Compound & Symmetry & System & Functional & Result \\
\hline
Lu2O2(O2) & C2/m, #12 & point defect F_i & the study of a defect (r2SCAN, against HSE06's band edges, with one trapped carrier's self-interaction removed) & energy of formation of the defect with the Fermi energy at the gap centre, in the growth limit that favours it -0.43 eV; ΔEf of the interstitial (EF at mid-gap, μ of the pure element) -3.22 eV \\
Ag2(ClO4)(SCN) & C2/c, #15 & point defect H_i & the study of a defect (r2SCAN, against HSE06's band edges, with one trapped carrier's self-interaction removed) & energy of formation of the defect with the Fermi energy at the gap centre, in the growth limit that favours it -0.41 eV \\
Be2SnGeAs4 & I-4 & In on Sn's site & the study of a defect (r2SCAN, against HSE06's band edges) & energy of formation of the defect with the Fermi energy at the gap centre, in the growth limit that favours it -0.04 eV; E_form (lowest-energy defect site, midgap EF, growth conditions favouring the defect) -0.04 eV \\
β-diarsenic tritelluride & R-3m, #166 & point defect H_i & the study of a defect (r2SCAN+rVV10, against HSE06's band edges) & energy of formation of the defect with the Fermi energy at the gap centre, in the growth limit that favours it 1.43 eV \\
La4Bi2O9 & P1 & Sn on Bi's site & the study of a defect (r2SCAN, against HSE06's band edges) & energy of formation of the defect with the Fermi energy at the gap centre, in the growth limit that favours it 0.91 eV \\
KSi2P3 & C2/c, #15 & point defect Ga_Si & the study of a defect (r2SCAN, against HSE06's band edges) & energy of formation of the defect with the Fermi energy at the gap centre, in the growth limit that favours it 0.49 eV \\
Cu2CdGeTe4 & I-42m, #121 & point defect Be_i & the study of a defect (r2SCAN+rVV10, against HSE06's band edges) & energy of formation of the defect with the Fermi energy at the gap centre, in the growth limit that favours it 2.50 eV; ΔEf of the interstitial (EF at mid-gap, μ of the pure element) 1.72 eV \\
Ca2MgO3 & P-3m1 & Cs on Ca's site & the study of a defect (r2SCAN, against HSE06's band edges, with one trapped carrier's self-interaction removed) & energy of formation of the defect with the Fermi energy at the gap centre, in the growth limit that favours it 2.67 eV; E_form (lowest-energy defect site, midgap EF, growth conditions favouring the defect) 2.67 eV \\
Y3Ga5O12 (YGG) & Ia-3d, #230 & point defect Si_Ga & the study of a defect (r2SCAN, against HSE06's band edges) & energy of formation of the defect with the Fermi energy at the gap centre, in the growth limit that favours it -1.24 eV \\
Zn3BeO4 & I-42m, #121 & point defect Cu_Zn & the study of a defect (r2SCAN, against HSE06's band edges) & energy of formation of the defect with the Fermi energy at the gap centre, in the growth limit that favours it 0.45 eV \\
Sr2AuP & P21/m & Ca on Au's site & the study of a defect (r2SCAN+rVV10, against HSE06's band edges) & energy of formation of the defect with the Fermi energy at the gap centre, in the growth limit that favours it 1.92 eV \\
ordered MgSn0.5Ge0.5P2 & I-4, #82 & point defect Bi_Ge & the study of a defect (r2SCAN, against HSE06's band edges) & energy of formation of the defect with the Fermi energy at the gap centre, in the growth limit that favours it 1.72 eV; E_form (lowest-energy defect site, midgap EF, growth conditions favouring the defect) 1.72 eV \\